Computed values

According to PET-OMAD-S (machine-learned potential), SrAg2SeTe (#156) has a lowest optical phonon at the zone centre (negative if imaginary) of 42.72 cm⁻¹.